Q: What does DFT-r2SCAN give for the (10-12)[1-210] STGB in hcp Hf (remark: this method missed its lab check)?
A: The grain boundary energy (γgb) is 0.455 J m⁻² and the excess volume per area, ΔV/A is -0.03 Å.

Task: estimate the DFT-r2SCAN result for [1-210] symmetric tilt grain boundary with (10-12) boundary plane in hcp Ru (remark: this method missed its lab check).
Answer: GBE (grain boundary energy) 0.970 J m⁻² and GB excess volume per unit area 0.08 Å

Q: What does DFT-PBEsol give for the fcc Al Σ5 (110)/(7-10)[001] ATGB (remark: the same calculation in r2SCAN missed its lab check)?
A: The GBE (grain boundary energy) is 0.599 J m⁻².

Task: estimate the DFT-r2SCAN result for the Σ9 (110) twist grain boundary in bcc W (remark: this method missed its lab check).
Answer: grain boundary energy (γgb) 1.603 J m⁻² and excess volume per area, ΔV/A 0.16 Å

Task: estimate the DFT-r2SCAN result for the Σ11(113)[1-10] symmetric tilt GB in fcc Ir (remark: this method missed its lab check).
Answer: grain boundary energy (γgb) 0.605 J m⁻² and excess volume per area, ΔV/A 0.13 Å

Task: estimate the DFT-PBEsol result for CsCl-type RhAl with a Σ33 (714)[11-2] symmetric tilt grain boundary (remark: not checked against measurements).
Answer: GBE (grain boundary energy) 1.627 J m⁻²

Q: What does RPBE give for the Σ7 (41-50) twin boundary in WC-type MoP (remark: not checked against measurements)?
A: The GBE (grain boundary energy) is 1.047 J m⁻².

Task: estimate the DFT-r2SCAN result for the (334)[1-10] symmetric tilt GB in C11b-structure MoSi2 (remark: not checked against measurements).
Answer: grain boundary energy (γgb) 2.144 J m⁻² and excess volume per area, ΔV/A 0.39 Å

Task: estimate the DFT-r2SCAN result for the bcc Fe Σ19[-111](532) STGB (remark: this method missed its lab check; r2SCAN probably overstates its magnetism; may depend on the cell's size).
Answer: GBE (grain boundary energy) 1.010 J m⁻² and GB excess volume per unit area 0.13 Å

Q: What does RPBE give for the asymmetric 96° grain boundary (1 1 -3)/(-1 2 0) in C54 TiSi2 (with a the shortest axis and c the longest) (remark: not checked against measurements; a lower structure may exist)?
A: The grain boundary energy (γgb) is 1.36 J m⁻².

Q: What does RPBE give for the (7 -1 2)//(5 -3 -2) asymmetric boundary (51°) in FeB-structured TiSi (remark: not checked against measurements; a lower structure may exist)?
A: The grain boundary energy (γgb) is 1.39 J m⁻².

Q: What does DFT-PBEsol give for the WC-type WC (32-52) twin boundary (remark: not checked against measurements)?
A: The GBE (grain boundary energy) is 3.704 J m⁻².

Q: What does DFT-r2SCAN give for the (30-31)[1-210] symmetric tilt grain boundary in hcp Os (remark: this method missed its lab check)?
A: The grain boundary energy (γgb) is 2.16 J m⁻² and the excess volume per area, ΔV/A is 0.20 Å.

Q: What does DFT-PBEsol give for a (31-41) twin boundary in hcp zirconium (remark: the same calculation in r2SCAN missed its lab check; a lower structure may exist; may depend on the cell's size; the boundary is a wide layer)?
A: The GBE (grain boundary energy) is 0.499 J m⁻².

Q: What does DFT-r2SCAN give for the Σ67 (337)[1-10] symmetric tilt grain boundary in rock-salt HfN (remark: not checked against measurements; may depend on the cell's size)?
A: The GBE (grain boundary energy) is 1.887 J m⁻² and the GB excess volume per unit area is 0.89 Å.

Task: estimate the DFT-r2SCAN result for the Σ3 (111)[1-10] symmetric tilt grain boundary in diamond-cubic Si (remark: not checked against measurements).
Answer: GBE (grain boundary energy) 0.018 J m⁻² and GB excess volume per unit area 0.02 Å